With PBE0-D3(BJ)/SMD//B3LYP-D4 with 12 explicit outer waters, we obtain for the reaction [Ni(H₂O)₆]²⁺ + C₄H₁₃N₃ ⇌ [Ni(C₄H₁₃N₃)(H₂O)₃]²⁺ + 3 H₂O in aqueous solution (ligand, in any protonation state: diethylenetriamine) (remark: the same calculation in ωB97M-V/SMD missed its lab check; the method's mean absolute error on like measurements is 2.2 log units) a log10 of the binding constant at 25 °C of 17.1.
Calculations on a defect pair of a boron-on-silicon substitution and a phosphorus-on-silicon substitution in quartz (silicon dioxide) (P3₂21) (charge +1, spin 1/2, about C1 symmetry, nucleus: P with 4 O at 1.51 to 1.54 Å, part of the defect, 3.87 Å from the atom with the most spin) with r2SCAN on HSE06 geometries yield a net spin on the atom (in its Voronoi cell) of -0.001 electrons.